DFT results

According to MS1, Co substituting for Cu in Cu2ZnGeTe4 (space group I-42m) (1 in 8) (remark: doubtful: the moment doesn't fit the electron count, so bands are partly filled on this k-mesh) has a total spin moment per cell of 2.373 μB and a largest local magnetic moment (spin contribution) of 2.191 μB.

According to r2SCAN, a neutral Ti-on-La antisite (Ti(La)) in NaLaTi2O6 (space group #146) (supercell of 40 atoms) has a total spin moment per cell of 1 μB and a largest local magnetic moment (spin contribution) of 0.540 μB.

At the LDA level, a neutral O interstitial (O(i)) in gillardite (H6Cu3NiO6Cl2) (supercell of 36 atoms) shows a total spin moment per cell of 2.023 μB and a largest local magnetic moment (spin contribution) of 1.353 μB.

According to r2SCAN, a Sb dopant on a Se site (Sb(Se)) (site 1 of 3) in PdGeSe3 (space group #12) (1/18 substitution) has a total spin moment per cell of 1 μB and a largest local magnetic moment (spin contribution) of 0.335 μB.

At the PBEsol level, a Zn dopant on a Ga site (Zn(Ga)) (site 1 of 5) in InGa5PSb5 (space group #156) (1/20 substitution) (remark: doubtful: the moment doesn't fit the electron count, so bands are partly filled on this k-mesh) shows a total spin moment per cell of 0.636 μB and a largest local magnetic moment (spin contribution) of 0.044 μB.

According to TASK, a Hg dopant on an Al site (Hg(Al)) (site 6 of 6) in Al2O3 (space group #6) (1/12 substitution) has a total spin moment per cell of 0.995 μB and a largest local magnetic moment (spin contribution) of 0.230 μB.

At the MGGAC level, Fe substituting for Si in In2Si2O7 (space group C2/m) (1 in 8) shows a total spin moment per cell of 3.955 μB and a largest local magnetic moment (spin contribution) of 3.269 μB.

According to PBEsol, a neutral As interstitial (As(i)) in Ba4As2ClI (space group #10) (supercell of 32 atoms) has a total spin moment per cell of 1 μB and a largest local magnetic moment (spin contribution) of 0.220 μB.

According to PBEsol, a neutral Sc vacancy defect (Vac(Sc)) (site 2 of 4) in Sc7AlN8 (space group #47) (supercell of 32 atoms) (remark: doubtful) has a total spin moment per cell of 0.229 μB and a largest local magnetic moment (spin contribution) of 0.051 μB.

According to MS2, Cl substituting for N in AlN (space group Fm-3m) (12.5% Cl) (remark: doubtful) has a total spin moment per cell of 0.336 μB and a largest local magnetic moment (spin contribution) of 0.021 μB.

At the PBEsol level, a Ti dopant on a Ru site (Ti(Ru)) in FeSi-type RuSi (1/16 substitution) (remark: doubtful) shows a total spin moment per cell of 0.095 μB and a largest local magnetic moment (spin contribution) of 0.019 μB.

According to PBEsol, a Sr dopant on a K site (Sr(K)) in K2Ag2TiSe4 (space group #21) (1/8 substitution) has a total spin moment per cell of 0.996 μB and a largest local magnetic moment (spin contribution) of 0.239 μB.

At the TASK level, Cd substituting for Sc in ScBi2InO6 (space group R3) (25% Cd) shows a total spin moment per cell of 1 μB and a largest local magnetic moment (spin contribution) of 0.183 μB.

At the PBEsol level, a Re dopant on a Ta site (Re(Ta)) in baddeleyite-type TaNO (1/8 substitution) shows a total spin moment per cell of 2 μB.

At the r2SCAN level, a Sn dopant on a Ta site (Sn(Ta)) in orthorhombic LaTaO4 (1/4 substitution) shows a total spin moment per cell of 1 μB and a largest local magnetic moment (spin contribution) of 0.664 μB.

According to PBEsol, a neutral O vacancy defect (Vac(O)) (site 1 of 2) in BaSr7Ti8O24 (space group #221) (supercell of 40 atoms) (remark: doubtful: the moment doesn't fit the electron count, so bands are partly filled on this k-mesh) has a total spin moment per cell of 1.191 μB and a largest local magnetic moment (spin contribution) of 0.210 μB.

At the LDA level, a Ti dopant on a Mg site (Ti(Mg)) in wurtzite MgTe (space group #186) (1/24 substitution) shows a total spin moment per cell of 2.005 μB and a largest local magnetic moment (spin contribution) of 1.512 μB.

According to HSE06, a neutral Ni-on-Te antisite in Ni5InTe (space group P4/mmm) (28-atom cell) has a total spin moment per cell of 0.964 μB and a largest local magnetic moment (spin contribution) of 0.964 μB.

At the r²SCAN+D3(BJ)-ATM level, an As dopant on an O site (As(O)) (site 1 of 3) in Ta2O5 (space group #59) (dopant: As, 10%) (remark: doubtful: the moment doesn't fit the electron count, so bands are partly filled on this k-mesh) shows a total spin moment per cell of 0.796 μB and a largest local magnetic moment (spin contribution) of 0.403 μB.

At the PBEsol level, neutral Cu at an interstitial site (Cu(i)) in Fr2AgF6 (space group #225) (supercell of 36 atoms) (remark: doubtful: the cells may be in different spin or electronic states, so their differences needn't come from the stated change) shows a total spin moment per cell of 3 μB.

According to HSE12, a Si dopant on a P site (Si(P)) (next to 4 Al) in In2Al5P3As4 (space group #160) (1/9 substitution) (remark: doubtful) has a total spin moment per cell of 1 μB.

At the r2SCAN level, a Se dopant on a Cl site (Se(Cl)) in Cs2AgInCl6 (space group #139) (1/18 substitution) shows a total spin moment per cell of 1 μB and a largest local magnetic moment (spin contribution) of 0.587 μB.

At the LDA level, a Sn dopant on a Ni site (Sn(Ni)) in Ni2SiO4 spinel (1/8 substitution) (remark: doubtful: the moment doesn't fit the electron count, so bands are partly filled on this k-mesh) shows a total spin moment per cell of 13.37 μB and a largest local magnetic moment (spin contribution) of 1.514 μB.

At the PBEsol level, a Te dopant on a Br site (Te(Br)) (site 2 of 2) in RbK2SbBr6 (space group #146) (1/18 substitution) shows a total spin moment per cell of 1 μB and a largest local magnetic moment (spin contribution) of 0.480 μB.

According to LDA, PdSi7O16 (space group #1) (intermediate pair) has a total spin moment per cell of 2 μB and a largest local magnetic moment (spin contribution) of 0.716 μB.

According to PBEsol, Bi substituting for Te in Be2SeTe (space group I-42d) (1 in 16) (remark: doubtful: the moment doesn't fit the electron count, so bands are partly filled on this k-mesh) has a total spin moment per cell of 0.751 μB and a largest local magnetic moment (spin contribution) of 0.123 μB.

At the r2SCAN level, In substituting for Mn in Y2MnSe4 (space group I41/amd) (1 in 4) (remark: doubtful: the moment doesn't fit the electron count, so bands are partly filled on this k-mesh) shows a total spin moment per cell of 14.89 μB and a largest local magnetic moment (spin contribution) of 4.511 μB.

According to PBEsol, a C dopant on a N site (C(N)) (site 2 of 4) in ScGa3Al2N6 (space group #146) (1/24 substitution) has a total spin moment per cell of 0.999 μB and a largest local magnetic moment (spin contribution) of 0.288 μB.

At the LDA level, a neutral As vacancy defect (Vac(As)) in SrBeAsH (space group #156) (supercell of 36 atoms) (remark: doubtful) shows a total spin moment per cell of 0.009 μB and a largest local magnetic moment (spin contribution) of 0.000 μB.

According to r²SCAN+rVV10, an O dopant on a F site (O(F)) (site 3 of 3) in Ge2ZrF8 (space group #12) (1/32 substitution) has a total spin moment per cell of 1 μB.

According to PBEsol, a Cd dopant on a Tl site (Cd(Tl)) (site 1 of 2) in Tl6SI4 (space group #128) (1/24 substitution) (remark: doubtful: the moment doesn't fit the electron count, so bands are partly filled on this k-mesh) has a total spin moment per cell of 0.500 μB and a largest local magnetic moment (spin contribution) of 0.107 μB.

At the PBEsol level, a neutral Ge vacancy defect (Vac(Ge)) in Mg2GeSiO6 (space group #14) (supercell of 40 atoms) shows a total spin moment per cell of 4 μB and a largest local magnetic moment (spin contribution) of 0.408 μB.